First-principles data

Cu(CF3C(O)CC(CF3)O)(vtms) adsorbed on Al/Cu-terminated η2-CuAl(001) (axes b < c < a), vtms: vinyltrimethylsilane, SiC5H12 | rev-vdW-DF2 | closest Cu(ads)–Al(surf) contact: 2.46 angstrom | shortest bond from adsorbate Cu to surface Cu: 2.50 angstrom | closest C(ads)–Al(surf) contact: 2.06 angstrom | closest O(ads)–Al(surf) contact: 1.79 angstrom | maximum Cu–C bond distance in the adsorbate: 2.36 angstrom | d<sub>max</sub>(C-C) within the adsorbate: 1.56 angstrom